* HfMnCo2 (Fm-3m, no. 225): r²SCAN shear modulus 81.9 GPa, Young's modulus 211 GPa
* Heusler Co2TiSn (Fm-3m): r²SCAN shear modulus 92 GPa, Young's modulus 234 GPa
* KZnN (P63/mmc, no. 194): r2SCAN+rVV10 shear modulus 43.6 GPa, Young's modulus 108 GPa
* VMnBe4 (P-3m1): r²SCAN shear modulus 156 GPa, Young's modulus 330 GPa
* lanthanum tantalate (P2/c, no. 13): r²SCAN shear modulus 63 GPa, Young's modulus 165 GPa
* K2SrCdSb2 (Pmc21): r2SCAN+rVV10 shear modulus 16.2 GPa, Young's modulus 40.7 GPa
* Ir2S3 (Pbcn), no spin: r²SCAN shear modulus 107 GPa, Young's modulus 269 GPa
* rhenium dioxide (Pbcn, no. 60), no spin: r²SCAN shear modulus 168 GPa, Young's modulus 426 GPa
* GdAu2 (Cmcm, no. 63): r²SCAN shear modulus 28 GPa, Young's modulus 76 GPa
* NaHS (R3m): r²SCAN shear modulus 10 GPa, Young's modulus 26 GPa
* HfCo2Be3 (P6/mmm, no. 191): GGA-PBE shear modulus 80.9 GPa, Young's modulus 208 GPa
* Ni3B4 (Immm, no. 71): GGA-PBE shear modulus 77 GPa, Young's modulus 210 GPa
* 2H-silver cobalt oxide: r2SCAN+U shear modulus 60 GPa, Young's modulus 162 GPa
* VMoCo2B6 (Amm2, no. 38): GGA-PBE shear modulus 191 GPa, Young's modulus 473 GPa
* ScIr2In (Fm-3m, no. 225): r²SCAN shear modulus 92 GPa, Young's modulus 239 GPa
* Be6B2O9 (P21): r²SCAN shear modulus 162 GPa, Young's modulus 391 GPa